DFT results

When neutral O at an interstitial site (O$_{i}$) in hexagonal Ta$_3$VN$_4$ [P-6m2, no. 187] (32 atoms per supercell) is calculated with HSE06, the theoretical HOMO-LUMO energy gap ΔE$_{HL}$ is 0.030 eV.

We ran optPBE-vdW on tetragonal ordered InAs$_{0.875}$Sb$_{0.125}$ [I-42m, no. 121] and found that its theoretical HOMO-LUMO energy gap ΔE$_{HL}$ is 0.000 eV.

When a neutral In vacancy in Li2InAlSe4 [I-42m] (40-atom cell) is calculated with HSE06, the theoretical HOMO-LUMO energy gap ΔE$_{HL}$ is 1.126 eV, the total spin magnetic moment of the cell is 1 μB and the highest spin moment of any atom is 0.281 μB.

We ran SG4 on MgHg2Te3 [P3m1] and found that its theoretical HOMO-LUMO energy gap ΔE$_{HL}$ is 0.000 eV.

We ran BEEF-vdW on a Ge-for-As substitution (GeAs) (site 1 of 2) in orthorhombic InGa$_5$P$_3$As$_3$ [Pmm2, no. 25] (1-in-6 replacement) and found that its theoretical HOMO-LUMO energy gap ΔE$_{HL}$ is 0.000 eV.

When a Co-for-Zr substitution (CoZr) in monoclinic ZrS$_3$ [P2$_1$/m, no. 11] (1-in-8 replacement) is calculated with HSE06, the theoretical HOMO-LUMO energy gap ΔE$_{HL}$ is 0.452 eV, the total spin magnetic moment of the cell is 1 μB and the highest spin moment of any atom is 2.142 μB.

We ran LDA on trigonal InGa$_2$TeSe$_2$ [P3m1, no. 156] and found that its theoretical HOMO-LUMO energy gap ΔE$_{HL}$ is 0.062 eV.

When a neutral vacancy on the F sublattice (VF) in tetragonal BaAlGeF [P4/nmm, no. 129] (32 atoms per supercell) is calculated with PBEsol+D3(BJ), the theoretical HOMO-LUMO energy gap ΔE$_{HL}$ is 0.000 eV.

We ran HSE06 on a Br-for-Se substitution (BrSe) (2-fold site) in a sheet of SbGaSe$_2$Te (1-in-8 replacement) and found that its theoretical HOMO-LUMO energy gap ΔE$_{HL}$ is 0.000 eV.

We ran HSE06 on a Bi-for-As substitution (BiAs) in triclinic Cu$_3$As$_2$O$_8$ [P-1, no. 2] (1-in-4 replacement) (remark: not the ground state) and found that its theoretical HOMO-LUMO energy gap ΔE$_{HL}$ is 2.604 eV, its total spin magnetic moment of the cell is 6 μB and its highest spin moment of any atom is 0.792 μB.

When a Sr-for-Ca substitution (SrCa) in tetragonal CaPdF$_4$ [I4/mcm, no. 140] (1-in-4 replacement) is calculated with GW (G0W0 from r2SCAN), the theoretical HOMO-LUMO energy gap ΔE$_{HL}$ is 4.813 eV.

We ran r2SCAN on a Pb-for-Ti substitution (PbTi) in rhombohedral Ti$_3$InN [R-3m, no. 166] (1-in-21 replacement) and found that its theoretical HOMO-LUMO energy gap ΔE$_{HL}$ is 0.000 eV.